DFT results

scheelite-type barium molybdate, Ce substitutional on Ba, substitution level 1/4
functional: OFR2
total spin magnetic moment of the cell: 2 Bohr magnetons
largest single-site spin moment (m_max): 0.995 Bohr magnetons

Bi2S2Se, As substitutional on Se in a sheet, substitution level 1/7
functional: PBEsol
total spin magnetic moment of the cell: 1 Bohr magnetons
largest single-site spin moment (m_max): 0.234 Bohr magnetons

KTaO3 (space group C2/m), Ti substituting for Ta (5-fold site), 25% Ti
functional: TM
total spin magnetic moment of the cell: 1 Bohr magnetons
largest single-site spin moment (m_max): 0.283 Bohr magnetons

barium monoaluminate (space group P6322, hexagonal), Pb substitutional on Al, 25% Pb substitution
functional: optPBE-vdW
total spin magnetic moment of the cell: 0.975 Bohr magnetons
largest single-site spin moment (m_max): 0.204 Bohr magnetons

In4GaAs5 (space group Cm, monoclinic), neutral In vacancy (site 4 of 4), 30-atom host supercell
functional: PBEsol
remark: doubtful
total spin magnetic moment of the cell: 0.172 Bohr magnetons
largest single-site spin moment (m_max): 0.012 Bohr magnetons

rock salt gallium(III) nitride, Eu substitutional on Ga, substitution level 1/27
functional: r2SCAN+SOC
total spin magnetic moment of the cell: 5.979 Bohr magnetons
largest single-site spin moment (m_max): 5.954 Bohr magnetons
magnitude of the largest atomic orbital magnetic moment: 0.669 Bohr magnetons

Si2S3Se (space group Cm, monoclinic), As substitutional on S (site 2 of 3), substitution level 1/24
functional: rVV10
total spin magnetic moment of the cell: 1 Bohr magnetons
largest single-site spin moment (m_max): 0.337 Bohr magnetons

mcbirneyite (copper(II) orthovanadate), Cl substitutional on O (site 2 of 4), substitution level 1/16
functional: HSE06
remark: doubtful
total spin magnetic moment of the cell: 2.999 Bohr magnetons
largest single-site spin moment (m_max): 0.715 Bohr magnetons

lithia (space group P42/mnm, tetragonal), P substitutional on O, substitution level 1/8
functional: LDA
remark: doubtful
total spin magnetic moment of the cell: 0.500 Bohr magnetons
largest single-site spin moment (m_max): 0.192 Bohr magnetons

Ba2BiTaO6 (space group R-3, rhombohedral), Be substitutional on Bi, substitution level 1/4
functional: r²SCAN
remark: doubtful
total spin magnetic moment of the cell: 0.407 Bohr magnetons
largest single-site spin moment (m_max): 0.021 Bohr magnetons

sanmartinite (zinc tungstate), Mo substitutional on Zn, substitution level 1/4
functional: WC
remark: doubtful: the moment doesn't fit the electron count, so bands are partly filled on this k-mesh
total spin magnetic moment of the cell: 3.357 Bohr magnetons
largest single-site spin moment (m_max): 2.055 Bohr magnetons

chalcopyrite copper gallium telluride (space group I-42d, tetragonal), vanadium substitutional on Ga, substitution level 1/10
functional: r²SCAN
total spin magnetic moment of the cell: 2 Bohr magnetons
largest single-site spin moment (m_max): 2.166 Bohr magnetons

Ba3Ti2SnO9 (space group P-3m1, trigonal), neutral Ba vacancy (site 2 of 2), 30-atom host supercell
functional: PBEsol
total spin magnetic moment of the cell: 1.955 Bohr magnetons
largest single-site spin moment (m_max): 0.291 Bohr magnetons

MnIn2GeO6 (space group R3, rhombohedral), Sb substitutional on Mn, substitution level 1/4
functional: r²SCAN
remark: doubtful: the moment doesn't fit the electron count, so bands are partly filled on this k-mesh
total spin magnetic moment of the cell: 15.01 Bohr magnetons
largest single-site spin moment (m_max): 4.293 Bohr magnetons

cubic Y2O3 (space group Ia-3), Sn substituting for Y (site 1 of 2), 1 in 16
functional: TASK
total spin magnetic moment of the cell: 1 Bohr magnetons
largest single-site spin moment (m_max): 0.374 Bohr magnetons

ScAlO3 perovskite (space group Pnma), Ni substituting for Al, 1 in 8
functional: PBEsol
total spin magnetic moment of the cell: 1 Bohr magnetons
largest single-site spin moment (m_max): 0.729 Bohr magnetons

MgCd3Te4 (space group Pmm2, orthorhombic), Ga substitutional on Cd (site 1 of 2), substitution level 1/12
functional: PBEsol
remark: doubtful
total spin magnetic moment of the cell: 0.500 Bohr magnetons
largest single-site spin moment (m_max): 0.111 Bohr magnetons

In5Ga3P3As5 (space group Pmm2, orthorhombic), neutral As vacancy (site 4 of 4), 32-atom host supercell
functional: LDA
remark: doubtful
total spin magnetic moment of the cell: 0.005 Bohr magnetons
largest single-site spin moment (m_max): 0.001 Bohr magnetons

Zn5S2Se3 (space group Cm, monoclinic), Fe substitutional on Zn (site 3 of 3), substitution level 1/15
functional: PBEsol
total spin magnetic moment of the cell: 4 Bohr magnetons
largest single-site spin moment (m_max): 3.139 Bohr magnetons

AuPS2, neutral P vacancy in a sheet, 32-atom host supercell
functional: PBEsol
total spin magnetic moment of the cell: 1 Bohr magnetons
largest single-site spin moment (m_max): 0.178 Bohr magnetons

Zn6S5Se (space group P31m, trigonal), neutral Zn vacancy (site 2 of 3), 36-atom host supercell
functional: EV93
remark: doubtful: the moment doesn't fit the electron count, so bands are partly filled on this k-mesh
total spin magnetic moment of the cell: 1.425 Bohr magnetons
largest single-site spin moment (m_max): 0.273 Bohr magnetons

Rb2Zn3S4 (space group Ibam), Sb substituting for S, 1 in 16
functional: PBEsol
total spin magnetic moment of the cell: 1 Bohr magnetons
largest single-site spin moment (m_max): 0.286 Bohr magnetons

Mg2CdZn3Te6 (space group P1, triclinic), In substitutional on Mg (site 2 of 2), substitution level 1/4
functional: r²SCAN
remark: doubtful
total spin magnetic moment of the cell: 0.333 Bohr magnetons
largest single-site spin moment (m_max): 0.079 Bohr magnetons

PH4I (space group P4/nmm, tetragonal), Ge substitutional on P, substitution level 1/8
functional: PBEsol+D3(BJ)
remark: doubtful: the moment doesn't fit the electron count, so bands are partly filled on this k-mesh
total spin magnetic moment of the cell: 0.850 Bohr magnetons
largest single-site spin moment (m_max): 0.090 Bohr magnetons